Compound  Space group  System  Method  Remark  E$_{form}$ (E$_{F}$ at midgap) [eV]
cotunnite-type CaF$_{2}$  -  substitutional sodium impurity at the calcium site, Δμ at the growth limit of lowest defect ΔH$_{f}$  r²SCAN with HSE06 band edges  further charges may be stable  -2.09
monoclinic HfO$_{2}$  P2$_{1}$/c, #14  copper interstitial, Δμ at the growth limit of lowest defect ΔH$_{f}$  r²SCAN with HSE06 band edges  further charges may be stable  2.65
kermesite (Sb$_{2}$OS$_{2}$)  -  oxygen vacancy defect, 2i, frac. coords. 0.07 0.91 0.07, growth conditions minimizing the defect's E$_{form}$  r²SCAN+rVV10 with HSE06 band edges  further charges may be stable  0.09
Cu$_{2}$AlBSe$_{4}$  I$\bar{4}$, #82  substitutional magnesium impurity at the copper site, Wyckoff position 2c at (0, 0.5, 0.25), growth conditions giving the defect its lowest formation energy  r²SCAN with HSE06 band edges  -  1.54
Hf7ZrO16  P1  interstitial H, in the growth that favours it most  r²SCAN with HSE06 band edges  -  1.17
AgCuCdSnSe$_{4}$  I$\bar{4}$, #82  substitutional iron impurity at the tin site, Δμ at the growth limit of lowest defect ΔH$_{f}$  r²SCAN+rVV10 with HSE06 band edges  further charges may be stable  0.70
pyrochlore-type Sc$_{2}$Si$_{2}$O$_{7}$  -  substitutional chlorine impurity at the oxygen site, Wyckoff site 48f, x = 0.43, y = 0.12, z = 0.12, optimal growth conditions for forming this defect  r²SCAN with HSE06 band edges  further charges may be stable  2.99
X1-Lu$_{2}$SiO$_{5}$  -  silicon interstitial, Δμ at the growth limit of lowest defect ΔH$_{f}$  r²SCAN with HSE06 band edges  -  3.51
ICl$_{3}$  P2$_{1}$/c, #14  substitutional oxygen impurity at the chlorine site, defect on 4e at 0.25, 0.75, 0.3, at the chemical potentials of the phases the host would decompose to  r²SCAN+rVV10 with HSE06 band edges  -  1.79
SrBiO$_{2}$Br  Cmcm, #63  substitutional selenium impurity at the bromine site, Δμ at the growth limit of lowest defect ΔH$_{f}$  r²SCAN with HSE06 band edges  -  0.02
MgCd$_{4}$Te$_{5}$  R3m, #160  cadmium antisite on the tellurium site, at (0, 0, 0.75) on Wyckoff site 3a, growth optimized to form this defect  r²SCAN+rVV10 with HSE06 band edges  further charges may be stable  2.00
GeS  P2$_{1}$/m, #11  substitutional nitrogen impurity at the sulfur site, Δμ at the growth limit of lowest defect ΔH$_{f}$  r²SCAN+rVV10 with HSE06 band edges  The perfect crystal gains by a distortion that a defect or a carrier set off in another calculation, so it is probably unstable at 0 K, and these numbers are for the undistorted form  1.48
TbHo$_{3}$S$_{6}$  P2$_{1}$/m, #11  hydrogen interstitial, Δμ at the growth limit of lowest defect ΔH$_{f}$  r²SCAN with HSE06 band edges  -  1.15
MgCdSi2As4  I-4  interstitial H, in the growth that favours it most  r²SCAN with HSE06 band edges  -  1.72
stibiocolumbite (NbSbO$_{4}$)  -  substitutional promethium impurity at the antimony site, Δμ at the growth limit of lowest defect ΔH$_{f}$  r²SCAN with HSE06 band edges  -  0.74
Sr$_{2}$CuO$_{2}$Br  R$\bar{3}$m, #166  substitutional lithium impurity at the strontium site, Δμ at the growth limit of lowest defect ΔH$_{f}$  r²SCAN with HSE06 band edges  -  0.80
Tl$_{2}$GeSe$_{3}$  P$\bar{1}$, #2  germanium vacancy defect, Δμ at the growth limit of lowest defect ΔH$_{f}$  r²SCAN+rVV10 with HSE06 band edges  further charges may be stable  0.97
double perovskite La$_{2}$ZnTiO$_{6}$  -  zinc antisite on the titanium site, Δμ at the growth limit of lowest defect ΔH$_{f}$  r²SCAN with HSE06 band edges  further charges may be stable  -0.31
MgGa$_{4}$O$_{7}$  C2/c, #15  oxygen vacancy defect, Wyckoff 4e, fractional coordinates (0, 0.45, 0.25), defect formation energy minimized over allowed chemical potentials  r²SCAN with HSE06 band edges  further charges may be stable  0.10
AuInS  P2$_{1}$/c, #14  gold vacancy defect, Δμ at the growth limit of lowest defect ΔH$_{f}$  r²SCAN with HSE06 band edges  -  1.30
K$_{3}$NaTh$_{2}$O$_{6}$  C2/c, #15  substitutional barium impurity at the potassium site, Wyckoff site 8f, x = 0.23, y = 0.08, z = 0.5, optimal growth conditions for forming this defect  r²SCAN with HSE06 band edges  further charges may be stable  -0.41
pyrite-type PtP$_{2}$  -  substitutional nitrogen impurity at the phosphorus site, Δμ at the growth limit of lowest defect ΔH$_{f}$  r²SCAN with HSE06 band edges  -  2.41
MgO  Fm$\bar{3}$m, #225  substitutional sulfur impurity at the oxygen site, Δμ at the growth limit of lowest defect ΔH$_{f}$  r²SCAN with HSE06 band edges  further charges may be stable  2.85
C$_{10}$Cl$_{8}$  P2$_{1}$/c, #14  chlorine vacancy defect, defect on 4e at 0.25, 0.57, 0.26, at the chemical potentials of the phases the host would decompose to  r²SCAN+rVV10 with HSE06 band edges  -  2.15